According to r²SCAN with HSE06 band edges, a film of HfB₂ on Si(110) (remark: this method failed its lab check) has a φBn of 0.38 eV and a φBp of 0.74 eV.
According to r²SCAN+rVV10 with HSE06 band edges, Fm-3m HoTe(100) on Pmc21 ScAlN2(010) [wurtzite (10-10)] (remark: this method failed a lab check: a barrier's change between two metals on one substrate; 4f levels left out) has a φBn of 1.14 eV and a φBp of 3.06 eV.
At the r²SCAN+rVV10 with HSE06 band edges level, the cubic SrMg(100)/tetragonal Cu₂CdGeSe₄(001) interface (remark: this method failed a lab check: a barrier's change between two metals on one substrate) shows a φBn of 0.44 eV and a φBp of 0.39 eV.
At the r²SCAN+rVV10 with HSE06 band edges level, the cubic Rh(111)/rhombohedral MoS₂(0001) interface (remark: this method failed a lab check: a barrier's change between two metals on one substrate) shows a φBn of 0.64 eV and a φBp of 0.77 eV.
At the r²SCAN with hybrid band edges level, the a-La₀.₇Ga₀.₃O₁.₅/GaAs interface (remark: a learned potential made the glass; this method failed its lab check) shows a conduction band offset (insulator relative to the semiconductor) of 1.787 eV and a valence band offset (barrier for holes) of 2.287 eV.
According to r²SCAN with HSE06 band edges, a film of HfSi on GaSb(110) (remark: this method failed a lab check: a barrier's change between two contacts on one III–V crystal; this method failed a lab check: a barrier's change between two nitrides or other such compounds on Si or Ge) has a φBn of 0.31 eV and a φBp of 0.22 eV.
At the r²SCAN+rVV10 with HSE06 band edges level, the PtTe/ML MoSi₂N₄ junction (remark: this method failed a lab check: a barrier's change between two contacts, against spectra) shows a φBn of 1.089 eV and a φBp of 1.288 eV.
According to r²SCAN+rVV10 with HSE06 band edges, the Ir(110)/ML h-BN junction has a φBn of 2.333 eV and a φBp of 3.288 eV.
According to r²SCAN with HSE06 band edges, a film of Hf₂Cu on 3C-SiC(001) (remark: this method failed its lab check) has a φBn of 0.00 eV and a φBp of 2.23 eV.
According to r²SCAN with HSE06 band edges, a film of CaAl₂ on InGaP₂(001) (remark: this method failed its lab check) has a φBn of 0.36 eV and a φBp of 1.37 eV.
According to r²SCAN with HSE06 band edges, a film of CaPb₃ on Si(001) (remark: this method failed its lab check) has a φBn of 0.22 eV and a φBp of 0.90 eV.
According to DFT-HSE06, La dopant on the interfacial Ni site of the NiSi(101)/Si(111) contact (sheet concentration of 1.95×10¹⁴ atoms/cm²) (remark: another sort of site lies lower; a lone dopant may differ; an idealized interface; the same calculation in r2SCAN failed its lab check) has a ΦBn of 0.18 eV and a hole barrier height of 0.98 eV.
According to r²SCAN+rVV10 with HSE06 band edges, the Ru(101̄0)/ML WSe₂ junction (remark: this method failed a lab check: a barrier's change between two contacts, against spectra) has a φBn of 0.859 eV and a φBp of 0.89 eV.
According to r²SCAN with HSE06 band edges, a film of NbN on InGaP₂(110) (remark: this method failed a lab check: a barrier's change between two contacts on one III–V crystal; this method failed a lab check: a barrier's change between two nitrides or other such compounds on Si or Ge) has a φBn of 0.90 eV and a φBp of 0.83 eV.
According to r²SCAN with HSE06 band edges, a film of YRh on Si(111) (remark: this method failed its lab check) has a φBn of 0.26 eV and a φBp of 0.86 eV.
At the r²SCAN with HSE06 band edges level, a film of VNi₃ on ZnO(0001̄) (remark: this method failed its lab check) shows a φBn of 0.42 eV and a φBp of 2.08 eV.
At the r²SCAN+rVV10 with HSE06 band edges level, the V(110)/ML InSe junction (remark: the sheet didn't stay whole; this method failed a lab check: a barrier's change between two contacts, against spectra) shows a φBn of 0.832 eV and a φBp of 1.58 eV.
At the r²SCAN with HSE06 band edges level, a film of Sc₃Si₅ on Si(110), with Ag segregated at the interface (remark: this method failed its lab check) shows a φBn of 0.57 eV and a φBp of 0.55 eV.
According to r²SCAN with HSE06 band edges, a film of Tl on Ge(111) has a φBn of 0.61 eV and a φBp of 0.04 eV.
At the r²SCAN with HSE06 band edges level, a film of RhSn₂ on InP(001) (remark: this method failed its lab check) shows a φBn of 0.32 eV and a φBp of 1.02 eV.
At the r²SCAN with HSE06 band edges level, a film of FeB₄ on 6H-SiC(0001̄) (remark: this method failed its lab check) shows a φBn of 1.10 eV and a φBp of 1.80 eV.
At the r²SCAN with HSE06 band edges level, a film of Zr₂Si on Si(110), with Sb segregated at the interface (remark: this method failed its lab check) shows a φBn of 0.24 eV and a φBp of 0.88 eV.
At the r²SCAN with HSE06 band edges level, ZrZn2 on Si(001) (remark: this method failed its lab check) shows a φBn of 0.28 eV and a φBp of 0.83 eV.
According to r²SCAN with HSE06 band edges, a film of Lu on AlGaAs₂(001) (remark: this method failed a lab check: a barrier's change between two contacts on one III–V crystal; this method failed a lab check: a barrier's change between two nitrides or other such compounds on Si or Ge) has a φBn of 0.35 eV and a φBp of 1.38 eV.
According to r²SCAN+rVV10 with HSE06 band edges, the NiSi₂(111)/ML antimonene junction (remark: the sheet didn't stay whole; this method failed a lab check: a barrier's change between two contacts, against spectra) has a φBn of 1.019 eV and a φBp of 0.451 eV.
According to r²SCAN+rVV10 with HSE06 band edges, I4/mcm CuAl2(211) on C2/c Y2GeO5(20-1) (remark: this method failed a lab check: a barrier's change between two metals on one substrate) has a φBn of 1.46 eV and a φBp of 4.40 eV.
At the r²SCAN+rVV10 with HSE06 band edges level, the cubic Al(100)/orthorhombic SiSe₂(010) interface (remark: this method failed a lab check: a barrier's change between two metals on one substrate) shows a φBn of 0.60 eV and a φBp of 2.06 eV.
According to r²SCAN with HSE06 band edges, a film of Ag₃In on GaAs(110) (remark: this method failed its lab check) has a φBn of 0.83 eV and a φBp of 0.40 eV.
According to r²SCAN with HSE06 band edges, a film of NbTe₂ on InGaP₂(110) (remark: this method failed its lab check) has a φBn of 1.09 eV and a φBp of 0.64 eV.
According to r²SCAN with hybrid band edges, the a-Ti₀.₆Ga₀.₄O₁.₈/InSb interface (remark: a learned potential made the glass; this method failed its lab check) has a conduction band offset (insulator relative to the semiconductor) of 1.999 eV and a valence band offset (barrier for holes) of 3.141 eV.
According to r²SCAN with HSE06 band edges, Y3Si5 on AlGaAs2(001) (remark: this method failed a lab check: a barrier's change between two contacts on one III–V crystal; this method failed a lab check: a barrier's change between two nitrides or other such compounds on Si or Ge) has a φBn of 0.60 eV and a φBp of 1.14 eV.
According to r²SCAN with HSE06 band edges, Ta3Sb on 6H-SiC(000-1) (remark: this method failed its lab check) has a φBn of 1.42 eV and a φBp of 1.49 eV.